Calculated properties

the La-Au-Pb compound LaAuPb (space group No. 186) was studied in DFT-r2SCAN, where its bulk modulus equals 68 GPa.